First-principles data

crystal & space group & functional & remark & result \\
\hline
Rb2HfS3 & Pnma & HSE06 & - & calculated minimum direct energy gap 2.98 eV; calculated energy gap including spin-orbit interaction 2.98 eV \\
P63/mmc WS2(0001) on R3m InSe(0001) & - & r2SCAN+rVV10 with HSE06 band edges & - & VBM of the film relative to the substrate 0.421 eV; CBM of the film relative to the substrate 0.801 eV \\
LuZr on Al2O3 & - & r2SCAN with HSE06 band edges & a learned potential made the glass; doubtful & E_F − E_v at the interface 4.90 eV \\
GaCo2Fe8 & C2/m & r2SCAN & - & magnetic moment per atom 2.27 μB/atom \\
β-Ga2O3/β-Al1.25In0.25Ga0.5O3 on β-AlGaO3(001) & - & a dielectric-dependent hybrid + SOC & this method failed a lab check: barrier for holes & VBM of the first layer relative to the second layer 0.142 eV \\
Sr/ZnS (001) Schottky contact & - & r2SCAN with HSE06 band edges & this method failed a lab check: a barrier's change between two contacts on one III–V crystal; this method failed a lab check: a barrier's change between two nitrides or other such compounds on Si or Ge & E_c − E_F at the interface 1.64 eV; E_F − E_v at the interface 1.72 eV \\
InAl3P4 & P-43m & HSE06 & - & minimum vertical separation between the two lowest conduction bands near the CBM (HSE06, up to 5 eV) 0.01 eV \\
MgI2 on MoS2 & - & r2SCAN+rVV10 with HSE06 band edges & this method failed a lab check: barrier for holes & VBM of the bottom layer relative to the top layer 0.517 eV \\